DFT results

Formula; Space group; System; Method; Result
Tl2Se3; C2/c; (001) surface, ending in half a plane of Se over Se and Tl; r2SCAN+rVV10; outward relaxation of surface Se atoms relative to the slab center -0.17 Å
Nb4CuSi; P4/mcc; (001)-oriented surface, top layer a half-occupied layer of CuSi, then 4 Nb; DFT (r2SCAN); "outward relaxation of surface Cu atoms relative to the slab center 0.02 Å; outward relaxation of surface Si atoms relative to the slab center -0.13 Å"
ZrNi2Al5; I4/mmm; (101)-oriented surface, top layer a half-occupied layer of Al, then Al and Ni; DFT (r2SCAN); outward relaxation of surface Al atoms relative to the slab center -0.11 Å
Ti2NbBi; P4/mmm; (100)-oriented surface, top layer a half-occupied layer of Ti, then NbBi; DFT (r2SCAN); outward relaxation of surface Ti atoms relative to the slab center -0.31 Å
tetragonal gadolinium niobate; -; (112)-oriented surface, top layer O, then 2 O; DFT (r2SCAN); outward relaxation of surface O atoms relative to the slab center -0.11 Å
nickel bismuthide (NiBi); Cmcm; (001)-oriented surface, top layer a half-occupied layer of NiBi, then NiBi; DFT (r2SCAN); "outward relaxation of surface Ni atoms relative to the slab center -0.33 Å; outward relaxation of surface Bi atoms relative to the slab center -0.06 Å"
Cu2HgSnTe2Se2; C2; (001)-oriented surface, top layer a half-occupied layer of Hg, then Te; r2SCAN+rVV10; outward relaxation of surface Hg atoms relative to the slab center -1.20 Å
Mg4Rh3Cu; I4/mmm; (100)-oriented surface, top layer Mg4Rh3Cu, then Mg4Rh3Cu; DFT (r2SCAN); "outward relaxation of surface Mg atoms relative to the slab center 0.10 Å; outward relaxation of surface Rh atoms relative to the slab center -0.14 Å; outward relaxation of surface Cu atoms relative to the slab center -0.24 Å"
CsTi2Cl7; P21/m; (001)-oriented surface, top layer Cs (out of CsCl3), then 3 Cl (out of CsCl3) and Ti2Cl; r2SCAN+U+rVV10; outward relaxation of surface Cs atoms relative to the slab center -0.47 Å
MgSeO3·2H2O; P21/c; (001) surface, ending in O over OH; DFT (r2SCAN); outward relaxation of surface O atoms relative to the slab center -0.37 Å
ordered Bi2Se0.5S2.5; C2/m; (201)-oriented surface, top layer a half-occupied layer of Se, then S; r2SCAN+rVV10; outward relaxation of surface Se atoms relative to the slab center 0.01 Å
Sc4ZrN5; Immm; (001) surface, ending in half a plane of ZrN over ScN; DFT (r2SCAN); "outward relaxation of surface Zr atoms relative to the slab center -0.23 Å; outward relaxation of surface N atoms relative to the slab center -0.14 Å"
titanite-type CaGe2O5; C2/c; (110) surface, ending in O over CaGeO; DFT (r2SCAN); outward relaxation of surface O atoms relative to the slab center -0.40 Å
YZnSn; P63/mmc; (10-10) surface, ending in 0.5 Y (out of 2 Y) over Zn (out of ZnSn), Sn (out of ZnSn), 1.5 Y (out of 2 Y) and ZnSn; DFT (r2SCAN); outward relaxation of surface Y atoms relative to the slab center -0.30 Å
TbZrSb; I4/mmm; (101)-oriented surface, top layer a half-occupied layer of Zr, then Tb; r2SCAN+rVV10; outward relaxation of surface Zr atoms relative to the slab center -0.22 Å
La2O2Se; P-3m1; (0001) surface, ending in O over La; DFT (r2SCAN); outward relaxation of surface O atoms relative to the slab center -0.09 Å
ordered Ba0.8Sr0.2F2; I4/m; (312)-oriented surface, top layer Ba4SrF10, then Ba4SrF10; DFT (r2SCAN); "outward relaxation of surface F atoms relative to the slab center -0.07 Å; outward relaxation of surface Ba atoms relative to the slab center -0.11 Å; outward relaxation of surface Sr atoms relative to the slab center -0.29 Å"
CuRh(SO4)2; C2/m; (110)-oriented surface, top layer O, then S and 3 O; DFT (r2SCAN); outward relaxation of surface O atoms relative to the slab center -0.05 Å
Ca3Ge2As4; P21/c; (10-1) surface, ending in Ge over Ge and CaAs2; DFT (r2SCAN); outward relaxation of surface Ge atoms relative to the slab center -0.64 Å
Cu4Mo5O17; P-1; (001)-oriented surface, top layer Cu, then O, a half-occupied layer of O and O; DFT (r2SCAN); outward relaxation of surface Cu atoms relative to the slab center -0.51 Å
NdAg2Ge2; I4/mmm; (101)-oriented surface, top layer a half-occupied layer of Nd, then Ag; DFT (r2SCAN); outward relaxation of surface Nd atoms relative to the slab center -0.42 Å
CeRu2Si2; I4/mmm; (001)-oriented surface, top layer a half-occupied layer of Ce, then Si; DFT (r2SCAN); outward relaxation of surface Ce atoms relative to the slab center -0.33 Å
MgAu4Al; C2/m; (001)-oriented surface, top layer a half-occupied layer of Al, then Au; DFT (r2SCAN); outward relaxation of surface Al atoms relative to the slab center -0.54 Å
Y2Cu2In; P4/mbm; (100)-oriented surface, top layer Y, then Cu; DFT (r2SCAN); outward relaxation of surface Y atoms relative to the slab center -0.17 Å